Simulation summary

Within HSE, monoclinic As$_2$Ga$_5$N$_3$ (space group C2) is found to have a calculated density of 5.936 g/cm3, a mean distance to the closest neighbouring atom of 2.066 angstrom, a unit cell dimension a of 10.95 angstrom, a lattice parameter b of 4.961 angstrom, a unit-cell edge length c of 7.780 angstrom and a β angle of the conventional unit cell of 134.3 deg.

Neutral $\mathrm{P_{Sb}}$ in triclinic antimony monophosphide (SbP) (space group P-1) (36-atom host supercell) was studied in DFT-LDA (remark: doubtful: the cells may differ in a second way, such as a distortion that only some of them made, so their differences needn't come from the stated change), where its mean density of states in a window of roughly ±0.4 eV centred on E$_F$ equals 0.179 states/eV per atom.

monoclinic Al$_3$C$_9$Ta$_{11}$Ti (space group Cm) (small pair separation) was studied in HSE (remark: doubtful: it includes the strain energy of another functional's geometry), where its binding energy E$_b$ of the defect pair (negative for attraction) equals 0.347 eV.

Within DFT-LDA, Zn2Al3InSi2N8 (space group C2) (remark: doubtful: it includes the strain energy of another functional's geometry) is found to have a mixing energy relative to ZnAl$_2$SiN$_4$ and ZnIn$_2$SiN$_4$ in the I-42m structure of 14.53 meV atom⁻¹.

Neutral $\mathrm{Ga_{Ir}}$ in tetragonal Co$_3$Ga$_2$IrMn$_2$ (space group P-4m2) (32-atom host supercell) was studied in GGA-PBEsol, where its mean density of states in a window of roughly ±0.4 eV centred on E$_F$ equals 0.594 states/eV per atom, its spin polarisation of the electronic states near the Fermi level equals 52.83 %, its total spin magnetic moment of the cell equals 32.63 μ_B and its highest spin magnetic moment among all atomic sites equals 2.783 μ_B.

monoclinic AlIn$_2$P$_3$ (space group Cm) was studied in HSE, where its unit cell dimension a equals 7.041 angstrom, its lattice parameter b equals 12.20 angstrom, its unit-cell edge length c equals 7.044 angstrom, its calculated density equals 4.069 g/cm3, its mean distance to the closest neighbouring atom equals 2.438 angstrom and its β angle of the conventional unit cell equals 109.4 deg.

The (010) surface of HfFeB4 (space group Cmmm) (9.0 Å film) was studied in HSE, where its mean density of states in a window of roughly ±0.2 eV centred on E$_F$ equals 0.124 states/eV per atom.

the (11-20) trigonal KP$_2$RbZn$_2$ surface (space group P-3m1) (slab thickness = 6.1 Å) was studied in HSE, where its theoretical minimum direct band gap equals 1.786 eV.

Within r²SCAN, triclinic Cs$_2$STe$_2$Tl$_2$ (space group P-1) is found to have a cell volume per atom of 42.5 A^3/atom.

Within HSE12s, the (10-10) hexagonal MoSiTi surface (space group P-62m) (slab thickness = 11.9 Å) is found to have a mean density of states in a window of roughly ±0.2 eV centred on E$_F$ of 0.522 states/eV per atom.

A neutral Y vacancy in YScInN3 (space group P2/m) (24-atom cell, from the pure elements) was studied in DFT-LDA (remark: doubtful: it includes the strain energy of another functional's geometry), where its ΔE$_f$ equals 9.85 eV.

$\mathrm{Zr_{Ti}}$ (next to 3 In, 8 Pd and 3 Ti) in trigonal InPd$_3$Ti$_2$ (space group P-3m1) (1 in every 12 substituted) was studied in DFT-LDA, where its mean density of states in a window of roughly ±0.4 eV centred on E$_F$ equals 0.964 states/eV per atom.

Within r²SCAN, the (110) orthorhombic C$_2$WY surface (space group Pnma) (slab thickness = 5.8 Å) is found to have a mean distance to the closest neighbouring atom of 2.048 angstrom, a slab thickness between the outermost nuclei of 4.958 angstrom and a shortest interatomic distance of 1.834 angstrom.

Within GGA-PBEsol, neutral $\mathrm{N_{i}}$ in monoclinic N$_3$OTi$_8$ (space group C2/m) (36-atom host supercell) is found to have a mean density of states in a window of roughly ±0.4 eV centred on E$_F$ of 0.640 states/eV per atom.

Within r²SCAN, the (110) tetragonal Co$_2$TaTi surface (space group P4/mmm) (slab thickness = 8.0 Å) is found to have a theoretical bandgap of 0.00 eV.

Within DFT-LDA, trigonal ordered In$_{0.5}$Al$_{0.5}$Sb (space group P3m1) is found to have a theoretical bandgap of 0.52 eV.